Relaxed structures from a DFT study of interstitial H near the interface of SiO2 on the polar faces of Al0.25Ga0.75N

They can include metastable forms and reference structures, such as a clean host or a free molecule. Learned potentials proposed many of the starting structures, and made any amorphous part.

A periodic cell (Al20Ga59H7N75O73Si33, charge -1), relaxed in r2SCAN:
267
Lattice="11.4786 0 0 -0.4415 11.4701 0 0.8757 -0.6175 24.9292" pbc="T T T"
N 2.294 8.832 0.429
N 8.494 7.169 0.479
N 4.622 11.055 0.567
N 9.403 4.148 0.664
N 6.24 4.886 0.727
N 3.295 5.706 0.703
N 0.158 6.436 0.686
N 5.421 7.924 0.668
N 1.875 0.408 0.849
N 1.034 3.385 0.838
N 10.752 9.558 0.823
N 7.785 10.321 0.823
N 10.376 1.127 0.911
N 7.225 1.9 0.85
N 4.131 2.69 0.937
Ga 8.03 5.396 1.246
Ga 10.295 7.706 1.222
Ga 4.092 9.292 1.205
Ga 6.791 0.081 1.337
Ga 3.742 0.842 1.299
Ga 11.153 4.69 1.332
Ga 1.919 7.02 1.256
Ga 7.219 8.51 1.296
Al 1.047 10.06 1.272
Ga 9.014 2.385 1.397
Ga 2.786 3.967 1.426
Al 5.019 6.165 1.365
Al 9.486 10.849 1.425
Al 0.593 1.649 1.456
Ga 5.907 3.164 1.492
N 8.033 5.438 3.225
N 1.973 7.001 3.234
N 10.28 7.716 3.192
N 7.162 8.479 3.235
N 4.102 9.221 3.197
N 1.096 9.982 3.181
N 6.774 0.088 3.279
N 3.724 0.852 3.265
N 0.627 1.638 3.315
N 8.978 2.399 3.333
N 11.17 4.683 3.272
N 5.007 6.212 3.259
N 9.446 10.792 3.291
N 5.906 3.206 3.399
N 2.809 3.992 3.354
Al 5.424 7.982 3.849
Ga 1.953 0.323 3.88
Ga 10.324 1.116 3.932
Ga 1.033 3.43 3.948
Ga 9.392 4.203 3.922
Al 6.317 4.975 3.922
Al 3.267 5.744 3.909
Ga 0.165 6.474 3.869
Ga 8.52 7.212 3.874
Al 2.373 8.752 3.86
Ga 10.778 9.498 3.859
Ga 7.661 10.272 3.902
Ga 4.572 11.02 3.903
Ga 7.21 1.875 3.956
Ga 4.122 2.645 3.951
N 5.415 8.026 5.746
N 1.945 0.334 5.82
N 6.322 4.979 5.814
N 3.241 5.754 5.808
N 0.188 6.44 5.836
N 8.536 7.228 5.811
N 2.381 8.726 5.766
N 10.764 9.509 5.801
N 7.62 10.309 5.844
N 10.318 1.104 5.861
N 7.193 1.849 5.879
N 4.116 2.639 5.885
N 0.999 3.439 5.874
N 9.445 4.208 5.862
N 4.599 11.005 5.853
Al 1.928 6.975 6.416
Al 4.119 9.247 6.408
Ga 1.05 10.023 6.445
Al 6.765 0.094 6.463
Ga 3.713 0.823 6.509
Ga 0.619 1.614 6.474
Ga 8.98 2.393 6.458
Ga 5.898 3.191 6.496
Ga 2.789 3.956 6.464
Al 11.184 4.688 6.454
Ga 8.081 5.459 6.517
Ga 5.018 6.268 6.531
Ga 10.304 7.734 6.451
Ga 7.188 8.495 6.462
Ga 9.415 10.772 6.464
N 6.776 0.158 8.327
N 11.184 4.654 8.336
N 1.921 6.938 8.317
N 4.088 9.2 8.269
N 0.651 1.57 8.412
N 8.983 2.385 8.373
N 5.862 3.244 8.448
N 2.822 3.916 8.397
N 10.29 7.754 8.395
N 7.198 8.429 8.382
N 1.042 10.087 8.406
N 9.406 10.757 8.396
N 3.695 0.858 8.458
N 8.043 5.426 8.467
N 5.076 6.295 8.521
Ga 0.122 6.448 8.939
Ga 2.357 8.747 8.892
Al 1.964 0.354 9.033
Ga 10.302 1.087 8.969
Ga 7.206 1.912 9.019
Al 4.123 2.657 8.951
Ga 1.04 3.384 9.037
Ga 9.419 4.155 9.026
Ga 3.301 5.694 9.038
Ga 7.57 10.247 9.03
Al 6.315 4.975 9.144
Ga 8.524 7.226 9.09
Ga 10.757 9.532 9.057
Ga 4.647 10.927 9.073
Al 5.453 8.162 9.181
H 5.82 9.737 9.763
N 4.078 2.726 10.794
N 2.366 8.684 10.836
N 10.3 1.123 10.877
N 9.431 4.098 10.942
N 0.152 6.482 10.866
N 1.956 0.378 10.983
N 7.253 1.901 10.972
N 0.991 3.304 10.984
N 3.199 5.711 11.031
N 8.527 7.242 11.042
N 7.719 10.292 10.965
N 6.316 4.923 11.11
N 10.83 9.564 11.062
N 4.488 11.041 11.107
Al 1.878 6.95 11.17
N 5.323 8.027 11.257
Ga 6.779 0.099 11.546
Ga 3.757 0.994 11.469
Ga 11.199 4.668 11.522
Ga 1.175 10.034 11.547
Ga 9.45 10.828 11.51
Al 0.54 1.537 11.56
Al 9.012 2.357 11.563
Ga 5.825 3.075 11.587
Ga 2.743 3.89 11.665
Ga 8.159 5.408 11.668
Ga 10.321 7.736 11.731
Ga 7.202 8.541 11.717
Al 3.941 9.318 11.69
Ga 4.972 6.194 11.841
O 5.128 2.049 13.066
O 2.644 9.693 13.121
O 11.713 0.962 13.187
H 2.77 3.779 13.187
H 10.534 7.847 13.245
O 6.972 -0.044 13.322
O 9.311 2.13 13.26
O 11.398 5.131 13.267
O 8.703 5.277 13.392
O 7.542 8.918 13.488
O 4.973 5.965 13.675
O 9.103 11.039 13.819
Si 10.299 1.081 13.975
Si 7.521 10.416 14.067
Si 10.096 5.247 14.194
Si 5.247 2.321 14.663
O 3.343 7.721 14.683
Si 3.012 9.291 14.692
O 6.425 3.455 14.814
O 4.365 10.128 14.902
Si 4.159 6.351 15.004
O 3.77 2.76 15.171
O 10.17 4.02 15.246
O 10.121 6.561 15.188
O 2.98 5.266 15.318
O 10.643 1.476 15.509
O 5.649 1.065 15.594
O 6.913 10.473 15.586
O 1.175 3.244 15.705
O 1.893 9.55 15.835
Si 2.706 3.763 15.85
O 7.782 5.601 15.935
Si 5.377 10.954 15.854
Si 11.086 2.965 16.022
Si 7.158 4.086 16.11
Si 8.978 6.681 16.306
O 5.077 6.572 16.369
O 8.652 8.276 16.535
O 10.928 9.677 16.66
O 8.17 3.012 16.773
O 5.969 4.268 17.206
Si 0.975 9.406 17.172
O 4.879 10.591 17.347
O 2.996 3.768 17.424
Si 9.481 9.409 17.361
O 10.658 3.07 17.598
O 8.623 10.762 17.643
Si 5.614 5.767 17.702
O 9.497 6.202 17.769
O 1.072 7.945 17.92
Si 9.106 2.975 18.105
O 1.443 10.546 18.25
O 6.94 6.294 18.529
Si 3.142 4.617 18.767
O 4.404 5.64 18.759
Si 5.374 -0.431 18.896
O 8.915 1.599 18.912
Si 8.456 5.795 18.944
O 9.885 8.923 18.86
Si 8.481 0.053 18.974
O 1.838 5.554 18.969
O 4.486 0.918 19.107
O 8.617 4.182 19.091
O 6.903 -0.036 19.162
Si 1.393 7.077 19.277
Si 1.688 -0.359 19.771
O 3.387 3.453 19.849
O 4.454 9.756 19.788
O 2.102 1.191 19.973
O 2.621 7.829 20.008
Si 3.586 1.869 20.084
Si 9.96 9.851 20.197
O 11.189 10.893 20.187
O 8.923 6.514 20.309
O 11.596 6.894 20.28
O 8.652 10.779 20.282
Si 3.28 9.125 20.718
O 2.147 10.277 20.821
Si 10.211 7.136 21.071
O 10.076 8.729 21.334
O 4.351 1.89 21.501
O 5.796 -0.267 22.071
O 3.655 8.668 22.237
Si 5.259 1.147 22.587
O 10.129 6.462 22.574
O 6.16 8.625 23.135
O 5.353 4.169 23.217
O 1.565 7.305 23.216
O 11.487 4.266 23.26
O 2.759 4.697 23.321
O 6.459 1.924 23.357
O 10.209 1.908 23.356
O 8.786 4.091 23.355
O 7.41 6.247 23.381
O 8.208 -0.57 23.543
O 1.557 0.874 23.47
O 4.69 6.595 23.517
Si 2.701 8.377 23.541
Ga 6.022 10.361 23.516
O 8.742 8.326 23.552
O 10.342 10.349 23.594
O 4.137 0.64 23.722
Ga 7.026 3.708 23.718
Ga 1.194 5.565 23.666
Si 8.965 6.741 23.674
O 2 9.858 23.654
Si 10.215 3.452 23.778
Si 4.209 5.063 23.833
Si 6.157 7.227 23.822
Ga 11.291 0.589 23.867
Si 2.719 -0.061 24.021
Si 8.871 9.855 23.983
H 1.942 2.755 24.742
H 11.573 9.033 24.732
H 8.061 1.257 24.754
H 5.096 2.121 24.853

A periodic cell (Al20Ga59H7N75O73Si33, net moment 1 μB), relaxed in r2SCAN:
267
Lattice="11.4786 0 0 -0.4415 11.4701 0 0.8757 -0.6175 24.9292" pbc="T T T"
N 2.34 8.822 0.445
N 8.526 7.156 0.494
N 4.663 11.055 0.571
N 9.448 4.142 0.671
N 6.278 4.882 0.735
N 3.334 5.702 0.714
N 0.2 6.432 0.699
N 5.453 7.926 0.68
N 1.076 3.383 0.836
N 10.794 9.551 0.836
N 7.827 10.324 0.846
N 1.926 0.412 0.855
N 10.42 1.118 0.913
N 7.27 1.895 0.851
N 4.175 2.682 0.932
Ga 8.072 5.386 1.249
Ga 10.335 7.7 1.229
Ga 4.134 9.295 1.213
Ga 6.831 0.079 1.341
Ga 3.789 0.838 1.304
Ga 11.197 4.687 1.334
Ga 1.962 7.019 1.266
Ga 7.258 8.509 1.3
Al 1.095 10.058 1.266
Al 0.638 1.647 1.448
Ga 9.061 2.379 1.394
Ga 2.83 3.96 1.419
Al 5.06 6.163 1.369
Al 9.533 10.845 1.433
Ga 5.951 3.157 1.485
N 8.091 5.439 3.231
N 2.027 7.009 3.247
N 10.333 7.715 3.206
N 7.215 8.478 3.247
N 4.161 9.223 3.211
N 1.157 9.979 3.185
N 6.827 0.085 3.289
N 3.779 0.85 3.275
N 0.68 1.64 3.31
N 9.032 2.399 3.337
N 11.226 4.684 3.277
N 5.06 6.212 3.268
N 9.506 10.79 3.303
N 5.961 3.199 3.395
N 2.861 3.991 3.35
Ga 2.002 0.321 3.867
Ga 10.382 1.119 3.925
Ga 4.175 2.649 3.937
Ga 1.086 3.43 3.942
Ga 9.451 4.204 3.919
Al 6.376 4.968 3.905
Al 3.314 5.744 3.9
Ga 0.223 6.475 3.872
Ga 8.574 7.213 3.878
Al 5.479 7.984 3.853
Al 2.437 8.757 3.872
Ga 10.843 9.496 3.858
Ga 7.72 10.271 3.897
Ga 4.627 11.017 3.91
Ga 7.266 1.871 3.951
N 2 0.334 5.81
N 6.395 4.966 5.797
N 3.291 5.757 5.801
N 0.262 6.447 5.847
N 8.599 7.237 5.828
N 5.483 8.024 5.763
N 2.473 8.739 5.795
N 10.85 9.509 5.808
N 7.697 10.31 5.85
N 10.387 1.113 5.859
N 7.258 1.84 5.883
N 4.176 2.65 5.875
N 1.058 3.442 5.872
N 9.514 4.215 5.865
N 4.664 11.007 5.875
Ga 9.046 2.4 6.442
Al 2 6.994 6.428
Ga 10.379 7.735 6.449
Al 4.207 9.25 6.441
Ga 9.505 10.777 6.437
Al 6.839 0.087 6.455
Ga 3.757 0.84 6.467
Ga 0.689 1.62 6.468
Ga 5.963 3.183 6.473
Ga 2.841 3.961 6.451
Al 11.255 4.698 6.458
Ga 8.147 5.459 6.505
Ga 5.077 6.236 6.474
Ga 7.255 8.504 6.459
Ga 1.136 10.026 6.46
N 6.853 0.11 8.345
N 11.265 4.674 8.347
N 2.017 6.991 8.336
N 3.733 0.887 8.417
N 0.732 1.577 8.411
N 9.047 2.394 8.361
N 5.937 3.22 8.427
N 2.875 3.926 8.386
N 10.37 7.759 8.394
N 7.241 8.48 8.413
N 4.265 9.225 8.353
N 1.163 10.09 8.426
N 9.525 10.767 8.378
N 8.109 5.439 8.46
N 5.137 6.226 8.454
Ga 10.388 1.119 8.938
Al 4.182 2.677 8.919
Ga 7.281 1.907 9.008
Ga 9.495 4.168 9.018
Ga 3.348 5.696 9.022
Ga 0.219 6.469 8.961
Ga 2.48 8.781 8.99
Ga 7.734 10.278 8.969
Ga 4.646 11.055 8.975
Al 2.027 0.362 9.074
Ga 1.104 3.386 9.052
Al 6.389 4.944 9.116
Ga 8.607 7.236 9.081
Al 5.539 7.98 9.072
Ga 10.877 9.523 9.053
N 10.369 1.144 10.842
N 4.148 2.725 10.753
N 9.513 4.103 10.932
N 0.274 6.504 10.89
N 7.778 10.291 10.904
N 4.645 11.051 10.931
N 2.048 0.384 11.031
N 7.323 1.916 10.965
N 1.058 3.301 11.009
N 3.287 5.731 11
N 8.647 7.23 11.02
N 5.539 8.004 11
N 2.516 8.738 10.969
N 10.919 9.563 11.035
N 6.379 4.919 11.086
Al 1.994 6.993 11.24
Ga 9.543 10.831 11.371
Ga 6.878 0.116 11.509
Ga 3.87 0.985 11.47
Ga 11.278 4.686 11.531
Al 0.599 1.52 11.603
Al 9.083 2.367 11.555
Ga 5.876 3.071 11.551
Ga 2.827 3.897 11.634
Ga 8.226 5.405 11.631
Al 4.258 9.29 11.557
Ga 10.424 7.745 11.735
Ga 7.338 8.518 11.655
Ga 1.226 10.05 11.722
Ga 5.054 6.223 11.77
O 5.057 1.952 13.008
O 11.627 0.842 13.169
O 9.277 2.053 13.246
H 2.896 3.83 13.154
O 6.889 -0.14 13.287
O 11.383 5.144 13.281
H 10.563 7.867 13.253
O 8.676 5.247 13.368
O 7.523 8.87 13.445
O 1.716 9.782 13.494
O 4.926 6.169 13.612
H 4.429 9.986 13.756
Si 10.236 1.005 14.008
O 8.984 11.007 14.024
Si 7.444 10.347 14.077
Si 10.061 5.244 14.183
Si 5.139 2.297 14.605
O 3.104 7.743 14.593
O 6.307 3.442 14.718
Si 2.562 9.247 14.72
O 4.058 10.172 14.72
Si 4.042 6.433 14.931
O 3.671 2.734 15.128
O 10.098 4.008 15.217
O 2.946 5.256 15.206
O 10.056 6.559 15.171
O 5.542 1.023 15.523
O 10.621 1.47 15.51
O 6.645 10.301 15.528
O 1.097 3.277 15.685
Si 2.634 3.782 15.804
O 7.672 5.638 15.842
Si 5.185 10.922 15.804
Si 11.013 2.969 16.012
Si 7.035 4.129 16.009
O 1.939 9.514 16.156
O 4.92 6.671 16.321
Si 8.885 6.688 16.258
O 8.579 8.286 16.491
O 10.877 9.651 16.65
O 8.037 3.055 16.683
O 5.816 4.335 17.064
O 4.569 10.539 17.231
Si 0.85 9.379 17.339
Si 9.409 9.418 17.316
O 2.912 3.82 17.375
O 8.53 10.769 17.526
O 10.522 3.072 17.573
Si 5.478 5.817 17.626
O 9.37 6.194 17.726
Si 8.952 2.985 18.03
O 0.927 7.898 18.016
O 1.24 10.528 18.422
O 6.817 6.314 18.451
O 4.298 5.653 18.713
Si 8.328 0.035 18.843
O 8.701 1.595 18.798
Si 3.054 4.608 18.755
O 9.812 8.989 18.835
Si 4.744 10.99 18.796
O 6.744 -0.142 18.929
Si 8.318 5.792 18.894
O 4.344 0.885 19.047
O 8.452 4.176 19.026
O 1.739 5.51 19.036
Si 1.285 7.03 19.351
O 4.293 9.738 19.733
O 3.317 3.412 19.798
Si 1.546 -0.372 19.941
O 2.029 1.162 20.116
Si 3.518 1.84 20.091
O 2.516 7.786 20.071
Si 9.803 9.878 20.202
O 8.488 10.803 20.178
O 8.794 6.487 20.268
O 11.473 6.883 20.324
O 11.043 10.904 20.373
Si 3.183 9.095 20.74
O 2.038 10.227 20.928
Si 10.061 7.125 21.054
O 9.844 8.714 21.303
O 4.387 1.877 21.448
O 5.835 -0.272 22.046
O 3.663 8.656 22.232
O 10.054 6.445 22.547
Si 5.287 1.143 22.554
O 6.164 8.624 23.142
O 5.379 4.171 23.223
O 1.59 7.299 23.24
O 6.481 1.923 23.333
O 11.5 4.289 23.259
O 2.785 4.679 23.338
O 10.254 1.903 23.363
O 8.812 4.08 23.374
O 7.405 6.23 23.403
O 8.243 -0.58 23.55
O 1.589 0.852 23.473
O 4.696 6.598 23.534
Ga 6.054 10.366 23.503
O 8.732 8.308 23.614
Si 2.74 8.359 23.558
O 10.373 10.322 23.601
O 4.169 0.636 23.695
Ga 7.05 3.702 23.715
Ga 1.227 5.559 23.675
Si 8.956 6.721 23.699
O 2.044 9.84 23.699
Si 10.248 3.449 23.782
Si 4.235 5.059 23.844
Si 6.166 7.229 23.835
Ga 11.323 0.568 23.862
Si 2.762 -0.07 24.024
Si 8.901 9.843 24.003
H 1.983 2.759 24.74
H 11.614 9.025 24.744
H 8.112 1.248 24.754
H 5.138 2.104 24.846

A periodic cell (Al20Ga59H7N75O73Si33, charge +1), relaxed in r2SCAN:
267
Lattice="11.4786 0 0 -0.4415 11.4701 0 0.8757 -0.6175 24.9292" pbc="T T T"
N 8.511 7.149 0.492
N 2.322 8.813 0.455
N 4.643 11.043 0.574
N 9.428 4.133 0.675
N 6.261 4.873 0.744
N 3.318 5.695 0.717
N 0.184 6.423 0.7
N 5.438 7.915 0.682
N 1.057 3.372 0.84
N 10.773 9.539 0.842
N 7.804 10.311 0.847
N 1.904 0.399 0.866
N 10.399 1.111 0.92
N 7.249 1.883 0.86
N 4.154 2.672 0.943
Ga 8.054 5.378 1.245
Ga 10.315 7.688 1.223
Ga 4.117 9.283 1.213
Ga 6.809 0.066 1.34
Ga 3.768 0.825 1.303
Ga 11.178 4.677 1.329
Ga 1.944 7.008 1.265
Ga 7.239 8.497 1.298
Al 1.073 10.046 1.27
Ga 9.039 2.369 1.394
Ga 2.81 3.951 1.416
Al 5.042 6.154 1.37
Al 9.51 10.835 1.428
Al 0.617 1.637 1.45
Ga 5.932 3.147 1.487
N 8.067 5.424 3.234
N 10.308 7.699 3.206
N 4.137 9.207 3.221
N 1.132 9.962 3.194
N 6.8 0.067 3.297
N 3.756 0.832 3.283
N 0.654 1.625 3.316
N 9.004 2.384 3.342
N 11.201 4.669 3.277
N 5.037 6.198 3.275
N 2.003 6.992 3.254
N 7.19 8.462 3.252
N 9.478 10.775 3.303
N 5.937 3.183 3.402
N 2.837 3.975 3.353
Ga 10.814 9.479 3.849
Ga 1.977 0.306 3.861
Ga 10.354 1.103 3.92
Ga 7.239 1.853 3.95
Ga 4.151 2.633 3.932
Ga 1.061 3.416 3.935
Ga 9.425 4.188 3.913
Al 6.353 4.951 3.903
Al 3.291 5.725 3.896
Ga 0.196 6.458 3.864
Ga 8.549 7.197 3.873
Al 5.455 7.968 3.857
Al 2.413 8.74 3.872
Ga 7.694 10.254 3.893
Ga 4.602 10.998 3.912
N 1.969 0.317 5.812
N 6.367 4.942 5.802
N 3.265 5.731 5.804
N 0.229 6.425 5.845
N 8.568 7.216 5.83
N 5.453 8.003 5.78
N 2.445 8.716 5.81
N 10.813 9.489 5.805
N 10.352 1.091 5.861
N 7.225 1.816 5.889
N 4.148 2.63 5.88
N 1.03 3.423 5.87
N 9.482 4.193 5.865
N 7.665 10.289 5.855
N 4.632 10.982 5.896
Ga 9.012 2.381 6.436
Ga 2.812 3.936 6.447
Al 11.222 4.674 6.447
Al 1.966 6.961 6.412
Ga 10.348 7.715 6.439
Al 4.177 9.225 6.448
Ga 1.095 10.008 6.437
Ga 9.47 10.756 6.432
Al 6.811 0.065 6.455
Ga 3.725 0.824 6.456
Ga 0.653 1.604 6.452
Ga 5.934 3.16 6.473
Ga 8.119 5.438 6.5
Ga 5.048 6.207 6.467
Ga 7.232 8.484 6.454
N 11.228 4.642 8.34
N 1.978 6.944 8.326
N 6.818 0.081 8.36
N 3.695 0.867 8.425
N 0.689 1.556 8.4
N 9.004 2.371 8.36
N 5.904 3.189 8.438
N 2.843 3.896 8.392
N 10.335 7.738 8.39
N 7.215 8.457 8.42
N 4.226 9.193 8.406
N 1.114 10.066 8.411
N 9.482 10.743 8.382
N 8.078 5.418 8.462
N 5.108 6.189 8.46
Ga 10.346 1.098 8.923
Al 4.151 2.657 8.928
Ga 0.171 6.434 8.941
Ga 2.396 8.733 8.927
Ga 4.61 11.054 8.942
Al 1.974 0.339 9.042
Ga 7.247 1.88 9.015
Ga 1.067 3.36 9.044
Ga 9.459 4.144 9.011
Ga 3.317 5.661 9.019
Al 5.533 7.926 9.049
Ga 10.831 9.501 9.047
Ga 7.701 10.251 8.986
Al 6.367 4.908 9.118
Ga 8.58 7.209 9.081
N 10.32 1.125 10.826
N 4.121 2.691 10.775
N 9.473 4.078 10.929
N 0.222 6.471 10.867
N 2.436 8.685 10.93
N 7.736 10.267 10.936
N 1.988 0.358 10.995
N 7.279 1.864 10.984
N 1.022 3.27 11.006
N 3.256 5.697 11.007
N 8.61 7.212 11.024
N 5.501 7.979 11.019
N 10.883 9.544 11.039
N 4.574 11.009 10.956
N 6.358 4.886 11.091
Al 1.938 6.933 11.221
Al 4.171 9.228 11.188
Ga 3.784 0.954 11.416
Ga 9.512 10.82 11.385
Ga 6.828 0.077 11.531
Al 9.044 2.346 11.542
Ga 11.239 4.655 11.524
Al 0.545 1.493 11.581
Ga 5.851 3.043 11.587
Ga 2.783 3.862 11.649
Ga 8.204 5.383 11.645
Ga 10.393 7.717 11.731
Ga 7.322 8.492 11.69
Ga 1.186 10.041 11.701
Ga 5.026 6.167 11.774
O 11.557 0.756 13.127
O 5.131 1.979 13.06
O 9.247 2.065 13.237
H 2.858 3.789 13.169
H 10.579 7.862 13.244
O 11.417 5.152 13.257
O 6.212 11.062 13.282
O 8.719 5.29 13.366
O 2.004 9.893 13.378
O 7.519 8.797 13.497
O 4.977 6.13 13.607
H 4.722 10.54 13.9
Si 10.192 1.003 13.995
O 8.864 11.039 13.975
Si 7.389 10.275 14.113
Si 10.106 5.263 14.179
O 3.315 7.861 14.531
Si 5.215 2.379 14.643
O 6.388 3.517 14.719
Si 2.728 9.346 14.682
O 4.177 10.352 14.734
Si 4.117 6.468 14.927
O 3.748 2.827 15.15
O 10.141 4.008 15.187
O 2.958 5.346 15.196
O 10.135 6.57 15.171
O 10.648 1.477 15.47
O 5.656 1.126 15.592
O 1.149 3.293 15.65
O 6.688 10.352 15.602
Si 2.668 3.855 15.798
O 7.749 5.686 15.853
Si 5.259 11.033 15.921
Si 11.063 2.975 15.984
Si 7.112 4.18 16.023
O 2.016 9.555 16.084
O 4.992 6.696 16.312
Si 8.967 6.731 16.262
O 8.676 8.337 16.467
O 10.972 9.693 16.643
O 8.104 3.09 16.683
O 5.887 4.371 17.074
Si 0.955 9.414 17.312
Si 9.505 9.458 17.314
O 4.588 10.603 17.295
O 2.929 3.904 17.367
O 10.59 3.08 17.546
O 8.631 10.812 17.525
Si 5.545 5.853 17.633
O 9.444 6.249 17.733
Si 9.024 3.016 18.027
O 1.026 7.935 17.992
O 6.885 6.353 18.447
O 1.36 10.557 18.395
O 4.356 5.707 18.708
Si 8.417 0.067 18.846
O 8.766 1.632 18.801
Si 3.111 4.663 18.761
O 9.89 9.01 18.828
Si 5.265 -0.448 18.871
O 6.834 -0.135 18.918
Si 8.388 5.833 18.894
O 8.536 4.218 19.015
O 4.447 0.924 19.128
O 1.801 5.559 19.067
Si 1.341 7.08 19.356
O 3.402 3.457 19.784
O 4.385 9.75 19.779
Si 1.629 -0.328 19.912
O 2.074 1.219 20.065
Si 3.565 1.89 20.114
O 2.554 7.851 20.087
Si 9.883 9.899 20.198
O 8.575 10.835 20.179
O 8.843 6.527 20.272
O 11.517 6.93 20.314
O 11.131 10.916 20.338
Si 3.24 9.141 20.77
O 2.132 10.312 20.926
Si 10.111 7.156 21.063
O 9.906 8.747 21.31
O 4.36 1.923 21.514
O 5.829 -0.249 22.045
O 3.676 8.686 22.27
Si 5.271 1.152 22.584
O 10.078 6.46 22.551
O 6.165 8.621 23.145
O 5.377 4.178 23.221
O 1.596 7.286 23.232
O 11.492 4.277 23.267
O 2.777 4.667 23.34
O 6.463 1.922 23.375
O 10.232 1.898 23.367
O 8.803 4.088 23.379
O 7.4 6.228 23.399
O 1.576 0.85 23.483
O 4.683 6.598 23.538
Ga 6.037 10.362 23.496
O 8.226 -0.582 23.555
O 8.729 8.305 23.602
Si 2.729 8.356 23.57
O 10.358 10.322 23.616
O 4.16 0.605 23.714
Ga 7.041 3.705 23.722
Ga 1.219 5.55 23.672
Si 8.955 6.717 23.689
O 2.007 9.827 23.71
Si 10.234 3.443 23.784
Si 4.225 5.056 23.842
Si 6.158 7.223 23.832
Ga 11.307 0.568 23.866
Si 2.74 -0.084 24.032
Si 8.883 9.838 24.002
H 1.964 2.744 24.743
H 11.595 9.017 24.75
H 8.087 1.237 24.763
H 5.128 2.095 24.859
